When unstrained AlN (P63mc) is measured, the band gap is 6.1 eV. With GW (G0W0@PBE), we obtain for w-AlN (+1% [11-20] uniaxial strain) a calculated lowest direct band-gap energy E_dir of 5.722 eV.
Calculations on Cs2FCl in P4/mbm (on the lattice of Cs2FBr) with HSE06@PBE yield a calculated lowest direct band-gap energy E_dir of 5.795 eV.
With PBE0@PBE, we obtain for SrIn2SbP in No. 186 a calculated lowest direct band-gap energy E_dir of 0.535 eV.
Calculations on Na2LiF3 in No. 164 with HSE06@PBE yield a calculated lowest direct band-gap energy E_dir of 8.766 eV.